HSE06 hybrid DFT predicts that Pt2Cu3Al5 (P4/mmm) (+1.2% uniaxial strain along [110]) has a density of states within about 0.2 eV of the Fermi level of 0.208 states/eV per atom.
DFT-LDA predicts that HfTiNbPb (P4mm) has a density of states within about 0.2 eV of the Fermi level of 0.702 states/eV per atom and a mean Fermi velocity of 3.740 10⁵ m/s.
DFT (PBEsol) gives cubic TiCu2Al (Fm-3m, no. 225) (+1.2% biaxial strain in the (111) plane) a density of states within about 0.2 eV of the Fermi level of 0.433 states/eV per atom, a mean Fermi velocity of 4.887 10⁵ m/s, an energy relative to the unstrained cell of 3.435 meV/atom and a mean in-plane stress, positive in tension of 3.820 GPa.
HSE06 hybrid DFT gives orthorhombic HfZr5GaSb2 (Amm2, no. 38) a density of states within about 0.2 eV of the Fermi level of 0.270 states/eV per atom.
DFT (PBEsol) gives Ta4RhFe3 (P4/mmm) a density of states within about 0.2 eV of the Fermi level of 0.902 states/eV per atom, a spin polarisation near the Fermi level of 37.90 % and a largest spin moment on one atom of 1.340 μB.
GAM predicts that tetragonal MoPt4Ni3 (I4/mmm, no. 139) (at 3 GPa) has a density of states within about 0.2 eV of the Fermi level of 1.341 states/eV per atom.
BEEF-vdW predicts that Mn3Fe2Co2 (R3m) (+0.5% biaxial strain in the (0001) plane) has a density of states within about 0.2 eV of the Fermi level of 1.560 states/eV per atom.
TASK gives trigonal Ga4NSb3 (P3m1, no. 156) a density of states within about 0.2 eV of the Fermi level of 0.118 states/eV per atom.
r²SCAN+D3(BJ) gives monoclinic ZrTaSnS6 (Cm, no. 8) (+1% biaxial strain in the (001) plane) a density of states within about 0.2 eV of the Fermi level of 0.263 states/eV per atom, an energy relative to the unstrained cell of 1.051 meV/atom and a mean in-plane stress, positive in tension of 0.800 GPa.
PBEsol+U+SOC gives tetragonal NdCu2GeP (I4mm, no. 107) a density of states within about 0.2 eV of the Fermi level of 0.420 states/eV per atom, a largest spin moment on one atom of 2.866 μB and a largest orbital moment on one atom, in size of 2.880 μB.
PBEsol+SOC gives Nb2MoCo (P4/mmm) a density of states within about 0.2 eV of the Fermi level of 0.904 states/eV per atom, a largest spin moment on one atom of 0.868 μB and a largest orbital moment on one atom, in size of 0.062 μB.
In experiments on unstrained CoPt3 (Cu3Au type, Pm-3m), the ordered moment is 1.64 μB (for Co, atomically ordered). r2SCAN meta-GGA predicts that CoPt3 (Pm-3m) (-1% biaxial strain in the (110) plane) (remark: doubtful: the cells may be in different spin or electronic states, so their differences needn't come from the stated change) has a density of states within about 0.2 eV of the Fermi level of 0.768 states/eV per atom, a mean Fermi velocity of 4.249 10⁵ m/s, a spin polarisation near the Fermi level of -12.87 %, a largest spin moment on one atom of 2.268 μB, an energy relative to the unstrained cell of -63.38 meV/atom and a mean in-plane stress, positive in tension of -4.271 GPa.
HSE06 hybrid DFT gives tetragonal CaAuAs (P4/nmm, no. 129) a density of states within about 0.2 eV of the Fermi level of 0.029 states/eV per atom.
optPBE-vdW gives orthorhombic PtCu3Al (Imm2, no. 44) a density of states within about 0.2 eV of the Fermi level of 0.323 states/eV per atom.
DFT-LDA predicts that cubic Re3Pt (Pm-3m, no. 221) has a density of states within about 0.2 eV of the Fermi level of 0.878 states/eV per atom and a mean Fermi velocity of 4.780 10⁵ m/s.
HSE06 hybrid DFT gives tetragonal MgCdPd4Ga2 (P4/mmm, no. 123) a density of states within about 0.2 eV of the Fermi level of 0.347 states/eV per atom.